First-principles data

Boltzmann equation in r²SCAN, with Cu's mass set to 195 run on CaCuPt2O6 (calcium copper platinum oxide) in #65, temperature: 300, mass of: Cu, mass: 195.0 (remark: without scattering by spins) finished: mean lattice thermal conductivity at 300 K by the Boltzmann equation in r2SCAN, with one element's mass changed = 31.94 W/(m K), lattice thermal conductivity in its best direction at 300 K by the Boltzmann equation in r2SCAN, with one element's mass changed = 44.31 W/(m K), lattice thermal conductivity in its worst direction at 300 K by the Boltzmann equation in r2SCAN, with one element's mass changed = 22.77 W/(m K), ratio of the best direction's lattice thermal conductivity to the worst's at 300 K by the Boltzmann equation in r2SCAN, with one element's mass changed = 1.95, mean lattice thermal conductivity with one isotope of each element at 300 K by the Boltzmann equation in r2SCAN, with one element's mass changed = 33.32 W/(m K), lattice thermal conductivity along a at 300 K by the Boltzmann equation in r2SCAN, with one element's mass changed = 28.75 W/(m K)
Boltzmann equation in r²SCAN+rVV10, with In's mass set to 27 run on InAl3Sb4 (indium aluminum antimonide) in #215, temperature: 300, mass of: In, mass: 27.0 finished: mean lattice thermal conductivity at 300 K by the Boltzmann equation in r2SCAN, with one element's mass changed = 34.79 W/(m K), lattice thermal conductivity in its best direction at 300 K by the Boltzmann equation in r2SCAN, with one element's mass changed = 34.79 W/(m K), lattice thermal conductivity in its worst direction at 300 K by the Boltzmann equation in r2SCAN, with one element's mass changed = 34.79 W/(m K), ratio of the best direction's lattice thermal conductivity to the worst's at 300 K by the Boltzmann equation in r2SCAN, with one element's mass changed = 1.00, mean lattice thermal conductivity with one isotope of each element at 300 K by the Boltzmann equation in r2SCAN, with one element's mass changed = 35.57 W/(m K), mean width of the phonons, as a share of their frequency, at 300 K by the Boltzmann equation in r2SCAN, with one element's mass changed = 0.24 %
Boltzmann equation in r²SCAN, with Ir's mass set to 103 run on ThIrSb (thorium iridium antimonide) in #216, temperature: 300, mass of: Ir, mass: 103.0 finished: mean lattice thermal conductivity at 300 K by the Boltzmann equation in r2SCAN, with one element's mass changed = 1.74 W/(m K), lattice thermal conductivity in its best direction at 300 K by the Boltzmann equation in r2SCAN, with one element's mass changed = 1.74 W/(m K), lattice thermal conductivity in its worst direction at 300 K by the Boltzmann equation in r2SCAN, with one element's mass changed = 1.74 W/(m K), ratio of the best direction's lattice thermal conductivity to the worst's at 300 K by the Boltzmann equation in r2SCAN, with one element's mass changed = 1.00, mean lattice thermal conductivity with one isotope of each element at 300 K by the Boltzmann equation in r2SCAN, with one element's mass changed = 1.74 W/(m K), mean width of the phonons, as a share of their frequency, at 300 K by the Boltzmann equation in r2SCAN, with one element's mass changed = 4.44 %
Boltzmann equation in r²SCAN+rVV10, with Be's mass set to 65.4 run on Be2SiAs2Te in #119, temperature: 300, mass of: Be, mass: 65.4 finished: mean lattice thermal conductivity at 300 K by the Boltzmann equation in r2SCAN, with one element's mass changed = 31.60 W/(m K), lattice thermal conductivity in its best direction at 300 K by the Boltzmann equation in r2SCAN, with one element's mass changed = 36.97 W/(m K), lattice thermal conductivity in its worst direction at 300 K by the Boltzmann equation in r2SCAN, with one element's mass changed = 20.86 W/(m K), ratio of the best direction's lattice thermal conductivity to the worst's at 300 K by the Boltzmann equation in r2SCAN, with one element's mass changed = 1.77, mean lattice thermal conductivity with one isotope of each element at 300 K by the Boltzmann equation in r2SCAN, with one element's mass changed = 32.77 W/(m K), mean width of the phonons, as a share of their frequency, at 300 K by the Boltzmann equation in r2SCAN, with one element's mass changed = 0.32 %
Boltzmann equation in r²SCAN+rVV10, with Se's mass set to 32.1 run on HgCdSe2 (mercury cadmium selenide) in #115, temperature: 300, mass of: Se, mass: 32.1 finished: mean lattice thermal conductivity at 300 K by the Boltzmann equation in r2SCAN, with one element's mass changed = 0.76 W/(m K), lattice thermal conductivity in its best direction at 300 K by the Boltzmann equation in r2SCAN, with one element's mass changed = 0.87 W/(m K), lattice thermal conductivity in its worst direction at 300 K by the Boltzmann equation in r2SCAN, with one element's mass changed = 0.54 W/(m K), ratio of the best direction's lattice thermal conductivity to the worst's at 300 K by the Boltzmann equation in r2SCAN, with one element's mass changed = 1.61, mean lattice thermal conductivity with one isotope of each element at 300 K by the Boltzmann equation in r2SCAN, with one element's mass changed = 0.76 W/(m K), mean width of the phonons, as a share of their frequency, at 300 K by the Boltzmann equation in r2SCAN, with one element's mass changed = 7.03 %
Boltzmann equation in r²SCAN+rVV10, with Se's mass set to 31 run on CdIn4P4Se in #160, temperature: 300, mass of: Se, mass: 31.0 finished: mean lattice thermal conductivity at 300 K by the Boltzmann equation in r2SCAN, with one element's mass changed = 17.37 W/(m K), lattice thermal conductivity in its best direction at 300 K by the Boltzmann equation in r2SCAN, with one element's mass changed = 19.79 W/(m K), lattice thermal conductivity in its worst direction at 300 K by the Boltzmann equation in r2SCAN, with one element's mass changed = 12.53 W/(m K), ratio of the best direction's lattice thermal conductivity to the worst's at 300 K by the Boltzmann equation in r2SCAN, with one element's mass changed = 1.58, mean lattice thermal conductivity with one isotope of each element at 300 K by the Boltzmann equation in r2SCAN, with one element's mass changed = 17.73 W/(m K), mean width of the phonons, as a share of their frequency, at 300 K by the Boltzmann equation in r2SCAN, with one element's mass changed = 0.46 %
Boltzmann equation in r²SCAN, with Zn's mass set to 200 run on Cu2ZnGeTe4 in Pc, temperature: 300, mass of: Zn, mass: 200.0 finished: mean lattice thermal conductivity at 300 K by the Boltzmann equation in r2SCAN, with one element's mass changed = 4.74 W/(m K), lattice thermal conductivity in its best direction at 300 K by the Boltzmann equation in r2SCAN, with one element's mass changed = 4.99 W/(m K), lattice thermal conductivity in its worst direction at 300 K by the Boltzmann equation in r2SCAN, with one element's mass changed = 4.51 W/(m K), ratio of the best direction's lattice thermal conductivity to the worst's at 300 K by the Boltzmann equation in r2SCAN, with one element's mass changed = 1.11, mean lattice thermal conductivity with one isotope of each element at 300 K by the Boltzmann equation in r2SCAN, with one element's mass changed = 4.87 W/(m K), mean width of the phonons, as a share of their frequency, at 300 K by the Boltzmann equation in r2SCAN, with one element's mass changed = 1.63 %
Boltzmann equation in r²SCAN, with Si's mass set to 300 run on cubic dicalcium silicide, temperature: 300, mass of: Si, mass: 300.0 finished: mean lattice thermal conductivity at 300 K by the Boltzmann equation in r2SCAN, with one element's mass changed = 4.18 W/(m K), lattice thermal conductivity in its best direction at 300 K by the Boltzmann equation in r2SCAN, with one element's mass changed = 4.18 W/(m K), lattice thermal conductivity in its worst direction at 300 K by the Boltzmann equation in r2SCAN, with one element's mass changed = 4.18 W/(m K), ratio of the best direction's lattice thermal conductivity to the worst's at 300 K by the Boltzmann equation in r2SCAN, with one element's mass changed = 1.00, mean lattice thermal conductivity with one isotope of each element at 300 K by the Boltzmann equation in r2SCAN, with one element's mass changed = 4.24 W/(m K), mean width of the phonons, as a share of their frequency, at 300 K by the Boltzmann equation in r2SCAN, with one element's mass changed = 2.27 %
Boltzmann equation in r²SCAN+rVV10, with Te's mass set to 32.1 run on Si2TeS3 in C2, temperature: 300, mass of: Te, mass: 32.1 finished: mean lattice thermal conductivity at 300 K by the Boltzmann equation in r2SCAN, with one element's mass changed = 10.22 W/(m K), lattice thermal conductivity in its best direction at 300 K by the Boltzmann equation in r2SCAN, with one element's mass changed = 12.39 W/(m K), lattice thermal conductivity in its worst direction at 300 K by the Boltzmann equation in r2SCAN, with one element's mass changed = 8.81 W/(m K), ratio of the best direction's lattice thermal conductivity to the worst's at 300 K by the Boltzmann equation in r2SCAN, with one element's mass changed = 1.41, mean lattice thermal conductivity with one isotope of each element at 300 K by the Boltzmann equation in r2SCAN, with one element's mass changed = 10.40 W/(m K), mean width of the phonons, as a share of their frequency, at 300 K by the Boltzmann equation in r2SCAN, with one element's mass changed = 0.65 %
Boltzmann equation in r²SCAN+rVV10, with Al's mass set to 9 run on aluminium antimonide, temperature: 300, mass of: Al, mass: 9.0 finished: mean lattice thermal conductivity at 300 K by the Boltzmann equation in r2SCAN, with one element's mass changed = 64.87 W/(m K), lattice thermal conductivity in its best direction at 300 K by the Boltzmann equation in r2SCAN, with one element's mass changed = 64.87 W/(m K), lattice thermal conductivity in its worst direction at 300 K by the Boltzmann equation in r2SCAN, with one element's mass changed = 64.87 W/(m K), ratio of the best direction's lattice thermal conductivity to the worst's at 300 K by the Boltzmann equation in r2SCAN, with one element's mass changed = 1.00, mean lattice thermal conductivity with one isotope of each element at 300 K by the Boltzmann equation in r2SCAN, with one element's mass changed = 69.87 W/(m K), mean width of the phonons, as a share of their frequency, at 300 K by the Boltzmann equation in r2SCAN, with one element's mass changed = 0.32 %
Boltzmann equation in r²SCAN, with Lu's mass set to 88.9 run on Lu3O4Br in #63, temperature: 300, mass of: Lu, mass: 88.9 finished: mean lattice thermal conductivity at 300 K by the Boltzmann equation in r2SCAN, with one element's mass changed = 6.92 W/(m K), lattice thermal conductivity in its best direction at 300 K by the Boltzmann equation in r2SCAN, with one element's mass changed = 8.49 W/(m K), lattice thermal conductivity in its worst direction at 300 K by the Boltzmann equation in r2SCAN, with one element's mass changed = 4.81 W/(m K), ratio of the best direction's lattice thermal conductivity to the worst's at 300 K by the Boltzmann equation in r2SCAN, with one element's mass changed = 1.77, mean lattice thermal conductivity with one isotope of each element at 300 K by the Boltzmann equation in r2SCAN, with one element's mass changed = 6.96 W/(m K), mean width of the phonons, as a share of their frequency, at 300 K by the Boltzmann equation in r2SCAN, with one element's mass changed = 1.39 %
Boltzmann equation in r²SCAN, with Pd's mass set to 195.1 run on Zr2PdPtSn2 in P-4m2, temperature: 300, mass of: Pd, mass: 195.1 finished: mean lattice thermal conductivity at 300 K by the Boltzmann equation in r2SCAN, with one element's mass changed = 14.34 W/(m K), lattice thermal conductivity in its best direction at 300 K by the Boltzmann equation in r2SCAN, with one element's mass changed = 14.37 W/(m K), lattice thermal conductivity in its worst direction at 300 K by the Boltzmann equation in r2SCAN, with one element's mass changed = 14.26 W/(m K), ratio of the best direction's lattice thermal conductivity to the worst's at 300 K by the Boltzmann equation in r2SCAN, with one element's mass changed = 1.01, mean lattice thermal conductivity with one isotope of each element at 300 K by the Boltzmann equation in r2SCAN, with one element's mass changed = 15.29 W/(m K), mean width of the phonons, as a share of their frequency, at 300 K by the Boltzmann equation in r2SCAN, with one element's mass changed = 0.37 %
Boltzmann equation in r²SCAN, with Na's mass set to 4 run on NaTmO2 (sodium thulium oxide) in #166, temperature: 300, mass of: Na, mass: 4.0 finished: mean lattice thermal conductivity at 300 K by the Boltzmann equation in r2SCAN, with one element's mass changed = 16.85 W/(m K), lattice thermal conductivity in its best direction at 300 K by the Boltzmann equation in r2SCAN, with one element's mass changed = 22.76 W/(m K), lattice thermal conductivity in its worst direction at 300 K by the Boltzmann equation in r2SCAN, with one element's mass changed = 5.05 W/(m K), ratio of the best direction's lattice thermal conductivity to the worst's at 300 K by the Boltzmann equation in r2SCAN, with one element's mass changed = 4.51, mean lattice thermal conductivity with one isotope of each element at 300 K by the Boltzmann equation in r2SCAN, with one element's mass changed = 16.86 W/(m K), mean width of the phonons, as a share of their frequency, at 300 K by the Boltzmann equation in r2SCAN, with one element's mass changed = 1.54 %
Boltzmann equation in r²SCAN, with Zn's mass set to 28.1 run on chalcopyrite-type zinc germanium diphosphide, temperature: 300, mass of: Zn, mass: 28.1 finished: mean lattice thermal conductivity at 300 K by the Boltzmann equation in r2SCAN, with one element's mass changed = 43.69 W/(m K), lattice thermal conductivity in its best direction at 300 K by the Boltzmann equation in r2SCAN, with one element's mass changed = 45.94 W/(m K), lattice thermal conductivity in its worst direction at 300 K by the Boltzmann equation in r2SCAN, with one element's mass changed = 42.57 W/(m K), ratio of the best direction's lattice thermal conductivity to the worst's at 300 K by the Boltzmann equation in r2SCAN, with one element's mass changed = 1.08, mean lattice thermal conductivity with one isotope of each element at 300 K by the Boltzmann equation in r2SCAN, with one element's mass changed = 46.96 W/(m K), mean width of the phonons, as a share of their frequency, at 300 K by the Boltzmann equation in r2SCAN, with one element's mass changed = 0.78 %
Boltzmann equation in r²SCAN, with Y's mass set to 231 run on YPaO4 (yttrium protactinium oxide) in #141, temperature: 300, mass of: Y, mass: 231.0 finished: mean lattice thermal conductivity at 300 K by the Boltzmann equation in r2SCAN, with one element's mass changed = 9.60 W/(m K), lattice thermal conductivity in its best direction at 300 K by the Boltzmann equation in r2SCAN, with one element's mass changed = 10.02 W/(m K), lattice thermal conductivity in its worst direction at 300 K by the Boltzmann equation in r2SCAN, with one element's mass changed = 9.39 W/(m K), ratio of the best direction's lattice thermal conductivity to the worst's at 300 K by the Boltzmann equation in r2SCAN, with one element's mass changed = 1.07, mean lattice thermal conductivity with one isotope of each element at 300 K by the Boltzmann equation in r2SCAN, with one element's mass changed = 9.60 W/(m K), mean width of the phonons, as a share of their frequency, at 300 K by the Boltzmann equation in r2SCAN, with one element's mass changed = 2.44 %
Boltzmann equation in r²SCAN, with As's mass set to 28.1 run on InSiAsO6 in #10, temperature: 300, mass of: As, mass: 28.1 finished: mean lattice thermal conductivity at 300 K by the Boltzmann equation in r2SCAN, with one element's mass changed = 20.22 W/(m K), lattice thermal conductivity in its best direction at 300 K by the Boltzmann equation in r2SCAN, with one element's mass changed = 23.81 W/(m K), lattice thermal conductivity in its worst direction at 300 K by the Boltzmann equation in r2SCAN, with one element's mass changed = 16.70 W/(m K), ratio of the best direction's lattice thermal conductivity to the worst's at 300 K by the Boltzmann equation in r2SCAN, with one element's mass changed = 1.43, mean lattice thermal conductivity with one isotope of each element at 300 K by the Boltzmann equation in r2SCAN, with one element's mass changed = 20.29 W/(m K), mean width of the phonons, as a share of their frequency, at 300 K by the Boltzmann equation in r2SCAN, with one element's mass changed = 0.77 %
Boltzmann equation in r²SCAN, with Be's mass set to 36 run on Be4Ge3O10 in #31, temperature: 300, mass of: Be, mass: 36.0 finished: mean lattice thermal conductivity at 300 K by the Boltzmann equation in r2SCAN, with one element's mass changed = 17.13 W/(m K), lattice thermal conductivity in its best direction at 300 K by the Boltzmann equation in r2SCAN, with one element's mass changed = 25.18 W/(m K), lattice thermal conductivity in its worst direction at 300 K by the Boltzmann equation in r2SCAN, with one element's mass changed = 9.78 W/(m K), ratio of the best direction's lattice thermal conductivity to the worst's at 300 K by the Boltzmann equation in r2SCAN, with one element's mass changed = 2.58, mean lattice thermal conductivity with one isotope of each element at 300 K by the Boltzmann equation in r2SCAN, with one element's mass changed = 17.49 W/(m K), mean width of the phonons, as a share of their frequency, at 300 K by the Boltzmann equation in r2SCAN, with one element's mass changed = 1.15 %
Boltzmann equation in r²SCAN+rVV10, with Sn's mass set to 74.9 run on tin monoarsenide in #12, temperature: 300, mass of: Sn, mass: 74.9 finished: mean lattice thermal conductivity at 300 K by the Boltzmann equation in r2SCAN, with one element's mass changed = 9.01 W/(m K), lattice thermal conductivity in its best direction at 300 K by the Boltzmann equation in r2SCAN, with one element's mass changed = 17.21 W/(m K), lattice thermal conductivity in its worst direction at 300 K by the Boltzmann equation in r2SCAN, with one element's mass changed = 2.32 W/(m K), ratio of the best direction's lattice thermal conductivity to the worst's at 300 K by the Boltzmann equation in r2SCAN, with one element's mass changed = 7.43, mean lattice thermal conductivity with one isotope of each element at 300 K by the Boltzmann equation in r2SCAN, with one element's mass changed = 9.23 W/(m K), mean width of the phonons, as a share of their frequency, at 300 K by the Boltzmann equation in r2SCAN, with one element's mass changed = 0.60 %